Within GGA-PBEsol, Na2BaNBr (space group P4/mmm, tetragonal) is found to have a mass density of 3.732 g/cm3, an average nearest-neighbor distance ⟨d_NN⟩ of 2.651 Å, a lattice constant a of 4.785 Å, a c lattice constant of 5.388 Å and a mean Br-site bond distance (CN = 12) of 3.530 Å.

Within rev-vdW-DF2, B3N2Sb (space group P31m, trigonal) is found to have a mass density of 3.660 g/cm3, an average nearest-neighbor distance ⟨d_NN⟩ of 1.602 Å, a lattice constant a of 4.621 Å, a c lattice constant of 4.470 Å and a mean Sb-site bond distance (CN = 4) of 2.469 Å.